{"formula": "missing oxygen atom near the interface of o-HfO2(100) on a-SiO2", "case": "layer: amorphous SiO2, distance from interface 1: 3.0 Å, bonded atoms: 2 Si", "xc": "hybrid DFT (HSE06)", "remark": "one site in one model; this method missed its lab check", "CTL (+2/0) relative to the o-HfO2 VBM [eV]": 2.29, "(+2/0) transition level below the conduction band minimum of orthorhombic HfO2 [eV]": 3.74, "thermodynamic charge-state transition energy (+2/0) measured from the valence band top of amorphous SiO2 [eV]": 2.80, "Ec − E(+2/0), amorphous SiO2 [eV]": 4.67}